Simulation summary

rev-vdW-DF2 predicts that an ordered monolayer of the sulfonic acid C6H6O3S (R-SO3H → RSO3* + H*, R = phenyl, H* on a surface anion) on clean RuO2(110) (surface density 5.1 molecules per nm², 2 in each cell) (remark: r2SCAN+rVV10's magnetism here may be an artefact; not every molecule is bonded to the surface; without spin, though the layer may be magnetic) has an average number of bonds to the surface of 1 per molecule and a mean bonding distance between oxygen in the molecule and ruthenium in the surface of 2.09 Å. r2SCAN+rVV10 gives a CuInP2S6-type CuLaP2Se6 monolayer (in a form with the mobile ion in the middle plane, moved towards the phosphorus, on the polar form's lattice) (remark: not checked against measurements) a relative energy with respect to the polar structure of 108.67 meV per 10-atom cell. r2SCAN ΔSCF on r2SCAN+rVV10 geometries predicts that a Cl atom (bonded to Si, and to Hf of the surface; one of 2 alike) of intact adsorbed SiMeCl3 on am-HfO2 with a surface OH concentration of 6.7 per nm² (adsorbed at an areal density of 0.84/nm²) (remark: not checked against measurements; one small patch, and a learned potential made the glass; at best metastable, as a reacted form is lower; a bond of the surface opens) has a core-level Cl 2p3/2 binding-energy shift (relative to Cl bonded to Si in gaseous SiMeCl3) of -2.90 eV, an initial-state part of the Cl 2p3/2 shift (relative to Cl bonded to Si in gaseous SiMeCl3) of -1.51 eV and a final-state (screening) part of the Cl 2p3/2 shift (relative to Cl bonded to Si in gaseous SiMeCl3) of -1.39 eV. r2SCAN+rVV10 gives Zn and Ti co-doped wurtzite AlN (8.33% and 8.33% of cation sites, respectively) ((0001) film with εxx = εyy = +3% in the film plane, one Al40Zn4Ti4N48 SQS supercell, all dipoles reversed together via the layered hexagonal structure) (remark: not checked against measurements) a transition-state energy for polarization switching, relative to the initial polar state of 160.8 meV per formula unit, an energy difference between the reversed and initial states at fixed dopant positions of 2.8 meV per formula unit and a Ps along c (ΔP/2) of 115.2 μC cm⁻². hybrid DFT (HSE06) predicts that an Al vacancy near the interface of pseudomorphic Al0.5Ga0.5N on GaN(0001) (6.0 Å into the Al0.5Ga0.5N from interface 2, the N face, (000-1), of GaN against Al0.5Ga0.5N, at a site bonded to 4 N) (remark: one site in one model; a metastable level; the defect moves or rebonds away from this site; not converged with the cell's size; this method missed its lab check; includes rebonding) has an ET,vert(+3→+2) − EV(GaN) of 1.98 eV, a lattice relaxation energy following the vertical +3 → +2 transition of 1.08 eV, an ET,vert(+2→+3) − EV(GaN) of -0.27 eV, a lattice relaxation energy following the vertical +2 → +3 transition of 1.16 eV and a configuration coordinate displacement ΔQ for the +3/+2 transition of 4.1 amu^½ Å. RPBE on rescaled r2SCAN geometries predicts that a free-standing 1.07 nm thick (001) film of TiSi2 (Fddd) (a < b < c setting, 5 atomic layers thick, ordered Cl adlayer on the top surface at 5.1 atoms/nm², T = 300 K, transport along [1-10]) (remark: not checked against measurements) has a width-normalized ballistic conductance of 4.53 G₀/nm, a ballistic conductance normalised to cross-sectional area of 0.326 ×10¹⁵ S/m², a bulk-normalized ballistic conductance per area of 0.532 and a σ/σ_bulk in the constant relaxation time approximation with τ = τ_bulk of 0.347. ωB97M-V//ωB97X-D3(BJ) gives gaseous Zr(OMe)3(OSiMe3) (name: trimethoxo(trimethylsiloxo)zirconium) an O 2p character of the vertically ionized orbital of 44 %, a C 2p character of the vertically ionized orbital of 40 %, a H 1s character of the vertically ionized orbital of 6 %, a Si 3p character of the vertically ionized orbital of 4 % and an RMS radius of the vertically ionized orbital of 2.4 Å. DFT (r2SCAN) gives S on N's site at the threading edge (a-type) dislocation in GaN (P63mc) (Burgers vector 1/3⟨11-20⟩, line along [0001], glide plane (1-100), core structure: 8 ring, one defect per 10.4 Å of line) a shortest interatomic distance from S in the bulk crystal (charge state +1) of 2.26 Å and a net charge on the sulfur atom from Löwdin population analysis, for the bulk defect with total charge +1 of -0.09 e. HSE06 (relaxed in HSE06) predicts that H interstitial in amorphous SnO2 (156-atom cell, configuration 1, Fermi energy at the conduction band edge, ½H2 reference) (remark: a learned potential made the glass; not checked against measurements) has a formation energy at the most stable site in charge state +1 of -1.79 eV and a minimum E_form over sites (q = -1, non-hydride structures omitted at q = -1) of 0.70 eV. RPBE on rescaled rev-vdW-DF2 geometries gives In at one N site 2.4 Å deep in the N-terminated ε-TaN(10-11) slab (remark: the same calculation in rev-vdW-DF2 missed its lab check on pure metals; metastable, as a structure with a displaced host atom lies over 1 eV lower) a substitutional energy of In in place of N, referenced to gaseous InH3 minus 3/2 H2, with N returned to gaseous NH3 minus 3/2 H2 of 7.51 eV. HSE06 on r2SCAN geometries gives an O atom (neighbours In at 2.07 Å (which has 5 O), In at 2.14 Å (4 O), In at 2.20 Å (6 O); 2.36 Å from the defect) at an O vacancy (charge +2; the missing O was bonded to 4 In; nearest metals In at 2.2 Å, In at 2.5 Å, In at 2.5 Å, In at 2.6 Å and In at 3.1 Å) in amorphous mixed oxide of indium, gallium and zinc in the atomic proportions 4:1:1 (remark: such values missed their lab check; a learned potential made the glass) a ¹⁷O quadrupolar coupling constant C_Q of 3.82 MHz and an EFG asymmetry parameter η of 0.58. r2SCAN+rVV10 predicts that the band of the Si-N stretch of NH2 bonded to Si (mixed with the Si-N stretch of NH2 bonded to Hf and Si; 2 modes per cell) at the reacting site before the step N-HfCl2(NH2)* + NH3 → N-HfCl(NH2)2* + HCl (earlier: HfCl4 binds at N-H and loses Cl as HCl, then NH3 replaces the grafted group's Cl with NH2, releasing HCl) on (0001) face of beta-Si3N4 carrying 6.0 NH2 sites and 6.0 NH sites per nm² (1.5 nm² per periodic cell) (remark: such values missed their lab check in r2SCAN+rVV10; less sure, as it couples to atoms that were held) has a ν̃_harm of the band's lowest-wavenumber component of 814 cm-1 and a harmonic vibrational frequency of the band's highest mode of 819 cm-1. B3LYP-D4/C-PCM gives the intermediate in the aqueous cleavage of the B-O bond of B(OH)F-OSi(OH)3 (a cluster model of borosilicate glass) by OH⁻ with N(CH3)4⁺ (3 further explicit waters, etchant at 1 mol/L, its parts already together, associative path; at this point: adduct) a r(B–O_leaving) of 1.452 Å. HSE06 on r2SCAN geometries gives B on Ga's site at the As core of the Lomer edge dislocation in GaAs (F-43m) (Burgers vector 1/2⟨110⟩, line along ⟨110⟩, glide plane (001), core structure: 5/7 ring, one defect per 16.0 Å of line) (remark: not checked against measurements; the crystal between the cell's cores is strongly sheared) a thermodynamically stable defect charge state at the core, EF at 47% of the band gap above the VBM of 0.00 e and an equilibrium charge state q in the bulk for EF = E_VBM + 47% of Eg of 0.00 e. PBEsol on HSE06 geometries gives Cr replacing Al (Cr_{Al}) in corundum (Al2O3) (charge -2, spin 5/2, about C3 symmetry, nucleus: O with 4 Al at 1.84 to 1.99 Å, 3.14 Å from the atom with the most spin, mean of 3 alike) a ¹⁷O A_iso of -1.63 MHz, an axial component of the ¹⁷O hyperfine tensor, (A∥ − A_iso)/2 of -0.43 MHz, a ¹⁷O quadrupole coupling constant of 2.08 MHz and a net unpaired spin inside the atomic Voronoi polyhedron of 0.015 electrons. hybrid DFT (HSE06) gives N on O's site with added F near the interface of amorphous HfO2 on amorphous In2O3 (2.3 Å into the amorphous In2O3 from interface 1) (remark: one site in one model; this method missed its lab check) an isotropic 14N hyperfine parameter at the most spin-polarized atom in charge state +3 of 53.8 MHz.